First-principles data

When a nanosheet of gamma-GaSe (thickness 1 layer) is calculated with r2SCAN+D3(BJ), the hole mass (harmonic mean over directions) is 3.046 m_e. When the (110) surface of BC2N (P2221) (10.2 Å film) is calculated with HSE06@PBE, the ionization energy is 6.0 eV. We ran GGA-PBEsol on the (010) surface plane of Ca2AgGa (No. 38) (d_slab = 4.1 Å) and found that its surface energy is 0.7 J/m2. We ran PET-OMat-S (machine-learned potential) on the (100) surface plane of LaPtNiSi2 (No. 107) (d_slab = 4.2 Å) and found that its surface energy is 1.3 J/m2. When a nanosheet of BiSbTe3 (No. 160) (thickness 1 layer) is calculated with PBE0@PBE, the calculated band gap is 1.8 eV. When BiSb (Pm-3m) is calculated with PBE+D3 (remark: doubtful), the density of states within about 0.4 eV of the Fermi level is 0.621 states/eV per atom. When Co2NiSi6 (No. 164) is calculated with r²SCAN, the density of states within about 0.2 eV of the Fermi level is 0.219 states/eV per atom. We ran rev-vdW-DF2 on a neutral tellurium monovacancy (site 3 of 3) in W2SeTe3 (No. 156) (pure-element reservoirs, 24-atom supercell) and found that its formation energy is 2.5 eV. When the (100) surface plane of IrPtSi2 (No. 31) (d_slab = 5.3 Å) is calculated with WC, the work function is 4.9 eV. We ran PET-OMat-S (machine-learned potential) on the (110) surface plane of NbP (No. 109) (d_slab = 5.9 Å) and found that its surface energy is 2.1 J/m2. When antimony at the tin position in SnGeSTe (No. 160) (1 in every 7 substituted) is calculated with GGA-PBE, the substitution energy is 1.2 eV. When WMoTeS3 (No. 156) is calculated with optB88-vdW, the volume is 20 Å³/atom. We ran GGA-PBEsol on the (111) surface of Cu (Fm-3m) (8.3 Å film) and found that its density of states within about 0.2 eV of the Fermi level is 0.331 states/eV per atom. We ran r²SCAN on Al3In3SbAs4P (Cm) and found that its bulk modulus is 65 GPa. When the (11-20) surface plane of Sn2Si3C2Ge3 (No. 160) (d_slab = 3.7 Å) is calculated with GGA-PBEsol (remark: doubtful), the density of states within about 0.2 eV of the Fermi level is 0.281 states/eV per atom. When a nanosheet of Hf3ZrSe8 (No. 12) (layer count 2) is calculated with optB88-vdW, the electron affinity is 5.3 eV. We ran DFT-LDA on the (110) surface plane of rock-salt CsI (d_slab = 13.5 Å) and found that its electron affinity is 2.0 eV. In the lab, CsI (Pm-3m) shows an electron affinity of 0.1 eV. We ran DFT-LDA on Si2CGe (No. 160) and found that its density of states within about 0.4 eV of the Fermi level is 0.267 states/eV per atom. We ran GFN1-xTB (tight binding) on Ge3CSi12 (No. 119) and found that its volume is 21 Å³/atom. When As substituting for Se (site 1 of 4) in W2MoReSe8 (Pmm2) (1 in 16) is calculated with rev-vdW-DF2, the density of states within about 0.4 eV of the Fermi level is 0.348 states/eV per atom. We ran DFT-LDA on a sheet of Ga6Se5S and found that its calculated band gap is 1.8 eV. We ran GGA-PBE on hafnon (HfSiO4) and found that its lattice constant a is 6.621 Å, its lattice constant c is 6.006 Å, its density is 6.826 g/cm³, its mean distance to the nearest neighbour is 1.720 Å and its mean distance from Si to its 4 nearest neighbours is 1.639 Å. Experimentally, it has a = 6.572, c = 5.963 Å (zircon) and a density of 7 g/cm³ (hafnon, zircon type). We ran PET-OMat-S (machine-learned potential) on a neutral Al-on-P antisite (site 1 of 3) in InGa3Al2P6 (P-4m2) (24-atom cell, from the pure elements) and found that its formation energy is 3.3 eV. When the (001) surface plane of rock-salt MgS (d_slab = 15.5 Å) is calculated with BLYP, the ionization energy is 5.1 eV. When Cu3Al4 (No. 12) is calculated with PET-MAD-S 1.6 (machine-learned potential), the lowest optical phonon at the zone centre (negative if imaginary) is 90.05 cm⁻¹. We ran GGA-PBE on the (100) surface plane of Bi2O2Se (No. 139) (d_slab = 7.9 Å) and found that its ionization energy is 4.9 eV. As measured, Bi2O2Se (I4/mmm) has an ionisation energy of 5.1 eV (n-type, valence band level). When a nanosheet of MoSeTe (No. 186) (thickness 1 layer) is calculated with PBE0 (remark: doubtful), the ionization energy is 5.5 eV. We ran GGA-PBE on huntite-type YFe3B4O12 (No. 155) (remark: not the ground state) and found that its lattice constant a is 9.640 Å and its lattice constant c is 7.648 Å. We ran revTPSS on Al2In2P2AsSb (No. 6) and found that its formation energy is -0.2 eV/atom. We ran PW91 on MoSiC2 (No. 156) (remark: doubtful: it includes the strain energy of another functional's geometry) and found that its formation energy is 0.2 eV/atom. We ran r²SCAN on the (010) surface plane of HfZr2N3 (No. 12) (d_slab = 4.8 Å) and found that its work function is 3.4 eV. We ran GGA-PBEsol on a neutral vanadium monovacancy in VNbO4 (No. 113) (periodic cell with 24 atoms) and found that its density of states within about 0.4 eV of the Fermi level is 0.273 states/eV per atom, its spin polarisation near the Fermi level is 78.28 %, its net spin moment of the cell is 2.999 μB and its largest spin moment on one atom is 1.215 μB.